Computed values

At the r²SCAN level, BaMgPt2Si in I-4m2 shows an average DOS within approximately ±0.2 eV of the Fermi level of 0.530 states/eV per atom, a direction-averaged ωp of 4.675 eV, a ħω_p,ab of 5.211 eV, a c-axis Drude plasma frequency of 3.357 eV, a ⟨ρλ⟩ (orientational average) of 13.36 10⁻¹⁶ Ω m² and an in-plane ρλ product of 10.71 10⁻¹⁶ Ω m². At the PET-OMat-S (machine-learned potential) level, MgCo₅ in P6̄2m, #189 shows an isotropic shear modulus μ (Hill approximation) of 45.08 GPa, a Young's modulus (Voigt–Reuss–Hill average) of 119.4 GPa, a C11 of 141.5 GPa, a C12 of 78.35 GPa, a C13 of 86.42 GPa and a C33 of 284.6 GPa. According to HSE06, CsCa₄P₂As in P4/mmm, #123 has an E_f of -0.99 eV atom⁻¹. At the PBEsol level, NbWV₄ in F4̄3m, #216 (on the lattice of MnWV4) shows an average DOS within approximately ±0.2 eV of the Fermi level of 0.515 states/eV per atom. According to DSH, ordered Ga₀.₅Al₀.₅BN₂ in Pm, #6 (+1.5% biaxial strain in the (010) plane) has a calculated electronic band gap of 5.64 eV. At the r²SCAN level, CsVTe₂ in C2/c, #15 shows an E_f of -0.86 eV atom⁻¹. At the rev-vdW-DF2 level, LiCdAs in R-3m shows an average volume per atom of 21.9 Å³ per atom. According to MACE-MPA-0 (machine-learned potential), Sr₂Fe₂OS₂H₂ in I4/mmm, #139 (on the lattice of Sr2Fe2OS2F2) has a lowest q = 0 optical phonon frequency ν_opt (minus sign if imaginary) of 70.88 1/cm. According to PBEsol, Ti₂InN in R3̄m, #166 has an energy relative to the P63/mmc phase of 34.65 meV per atom. At the PBE0-1/3 level, CdZnSeTe in I212121 (at 8 GPa) shows a calculated electronic band gap of 3.06 eV. At the HSE06 level, FrRbK₂OI₂ in I4mm, #107 shows an E_f of -1.41 eV atom⁻¹. According to r²SCAN, RhGeO₄ in Cmmm, #65 (+2% uniaxial strain along [010]) has a length of lattice vector a of 6.321 angstrom, a unit cell dimension b of 6.452 angstrom, a lattice parameter c of 2.966 angstrom, a D_calc of 6.575 g/cm³, a mean nearest-neighbor separation of 1.907 angstrom and a minimum distance from Rh to its nearest neighbors of 1.956 angstrom. According to optPBE-vdW, Al₃Sb₂As in Cm, #8 (remark: doubtful: it includes the strain energy of another functional's geometry) has an E_f of -0.30 eV atom⁻¹. At the PBEsol level, Ta2Al3In in Fmmm (remark: without LO-TO splitting) shows a highest-frequency Γ mode without LO–TO splitting of 350 1/cm. At the PBEsol level, RbMgAgTe₂ in I4̄m2, #119 shows a bulk modulus K of 23 GPa. According to optB88-vdW, ordered Rb₀.₅Na₀.₅CdP in P4mm, #99 (on the lattice of RbNaMg2P2) has a calculated smallest valence-to-conduction band gap at the same k-point of 0.304 eV.